SnS2 in Pnnm
functional: WC
calculated bandgap: 0.15 eV
experiment: SnS2 (hexagonal, P-3m1): band gap = 2.3 eV

trigonal TiPtS2Te2 in P3m1
functional: MVS
calculated bandgap: 0.00 eV